## α-aluminium oxide, V_Al–Hf_Al, charge +2, spin 2, about C1 symmetry, nucleus: O with 4 Al at 1.87 to 1.98 Å, 4.84 Å from the atom with the most spin
hybrid DFT (HSE06) results
remark: the ground state is unsure
net p spin on the atom (in its PAW sphere): 0.118 electrons